At the MACE-MPA-0 (machine-learned potential) level, AgCoZr4 [P4/mcc, #124] (remark: without LO-TO splitting) shows a top optical phonon of 201 cm⁻¹.